At the hybrid DFT (HSE06) level, the point defect Fe_Ti in anatase TiO2 (charge 0, spin 2, about D2d symmetry, nucleus: Fe with 6 O at 1.83 to 1.98 Å, part of the defect and with the most spin) shows a site spin magnetisation (Voronoi-cell integration) of 3.599 electrons, a PAW-sphere s spin population of the atom of 0.011 electrons, an atomic p spin population ρ_p (PAW sphere) of 0.025 electrons and a d-orbital spin population in the atom's PAW sphere of 3.538 electrons.
According to r2SCAN+rVV10, ZrO2:Pb (Pca2₁, 3.12% cation-site substitution, 1.56% of O sites vacant for charge balance) (σ = 0, single SQS configuration, Zr31PbO63) has a one third of the trace of the static dielectric tensor at fixed strain of 25.5, a long-axis (a) static dielectric constant, strain-clamped of 22.0, a clamped static relative permittivity along b of 26.6 and a static dielectric tensor component ε_33 at fixed strain, with 3 along the polar axis c of 28.0.
According to r2SCAN ΔSCF on r2SCAN+rVV10 geometries, a surface W atom (bonded to 10 W, and to 2 O of the adsorbate; 0.1 Å above the adsorbate-free surface's top heavy atom) beside reacted H2O2 (split into 2 × OH (on W)) on bare W(110) slab (adsorbate coverage of 0.88 per nm²) (remark: its lab check passed, but had no case like this; other products may be lower) has a W 4f7/2 core-electron binding energy (CEBE) from E_F on a scale anchored to one measured line of 31.55 eV, a ΔBE(W 4f7/2) vs. the substrate peak of 0.16 eV, an initial-state term of ΔE_B(W 4f7/2) relative to the substrate line of 0.40 eV and a W 4f7/2 XPS shift due to final-state effects, measured from the substrate's own peak of -0.24 eV.
According to DFT (PBEsol), wurtzite GaN with Sc on 33.3% of the cation sites ((0001) film at 0% biaxial strain, one quasi-random Ga32Sc16N48 cell, single domain) (remark: the same calculation in r2SCAN+rVV10 missed its lab check) has an effective piezoelectric coefficient d33,f of a clamped film along the film normal of 7.68 pm/V.
At the r2SCAN+rVV10 level, the Al(001)/P4mm-BaTiO3(001)/Al(001) junction in short circuit (16 cation planes thick, ending in TiO2 below and BaO above, fcc Al strained to fit the film, abrupt single-domain model, polarized toward the top interface, polarity named as it started, planes counted from the interface that the polarization points away from) (remark: not checked against measurements; the film lost most of its polarization as it relaxed; an electrode reconstructed) shows an electronic density of states D(E_F) in cation layer 7 of 0.90 per eV per cation, an electronic density of states D(E_F) in cation layer 8 of 0.013 per eV per cation, an electronic density of states D(E_F) in cation layer 9 of 1.1 per eV per cation, an electronic density of states D(E_F) in cation layer 10 of 0.013 per eV per cation, an electronic density of states D(E_F) in cation layer 11 of 0.90 per eV per cation and an electronic density of states D(E_F) in cation layer 12 of 0.010 per eV per cation.
At the r2SCAN+rVV10 level, an isolated Ru adatom on Mo(110) with 25% W in the top layer (remark: not checked against measurements; the added element's arrangement is assumed) shows a lowest hopping diffusion barrier of 0.895 eV.
At the BEEF-vdW on rescaled rev-vdW-DF2 geometries level, substitutional Co at a lattice site 2.2 Å below the stepped Ir(211) surface (remark: the same calculation in rev-vdW-DF2 missed its lab check on pure metals) shows an energy of substituting an atom from ferromagnetic solid cobalt for iridium, with the removed atom going to solid iridium of -0.13 eV and an energy of the impurity at this site relative to the same kind of site 4.6 Å deep (negative means more stable here) of -0.29 eV.
At the hybrid DFT (HSE06) level, vanadium (V, which isn't a vacancy) on Al's site in wurtzite AlN (P63mc) (remark: less sure for a partly filled d or f shell; the host's gap may be too narrow; this method missed its lab check) shows a (2+/+) level relative to the valence band maximum of 1.32 eV, a (2+/+) level's depth below the conduction band minimum of 4.27 eV, a (+/0) level relative to the valence band maximum of 2.32 eV, a donor ionization energy (+/0) of 3.28 eV, an acceptor ionization energy (0/-) of 4.65 eV and a (0/-) level's depth below the conduction band minimum of 0.95 eV.